Computed values

At the HISS level, tetragonal IrMnHf₂ (P4/mmm) shows a DOS within ~0.4 eV of E_F of 0.153 states/eV per atom.

At the WC level, a bismuth atom occupying a platinum lattice site in L12 Pt₃Ti (1 in 24) shows a DOS within ~0.4 eV of E_F of 0.901 states/eV per atom.

According to LDA, a freestanding sheet of trigonal Sn₂TiS₆ (P3̄1m) (2 layers) has a cleavage energy E_cl of 0.24 J m⁻².

At the r²SCAN+rVV10 level, the (010) facet of orthorhombic GaInPAs (Pmm2) (18.3 Å film) shows an electron affinity of 4.23 eV.